Calculated properties

With r2SCAN+rVV10, we obtain for Al2Co3Sc (space group P4/mmm) an enthalpy of formation of -0.40 eV per atom.
Calculations on IrRuBaAs2 (space group I-4m2) with rev-vdW-DF2 yield an enthalpy of formation of -0.68 eV per atom.
With optB88-vdW, we obtain for PbSr4Te3Se2 (space group Cm) (remark: doubtful: it includes the strain energy of another functional's geometry) an enthalpy of formation of -1.79 eV per atom.
Calculations on SnCdAg2STe3 (space group Cm) with PET-OMat-S (machine-learned potential) yield an enthalpy of formation of -0.26 eV per atom.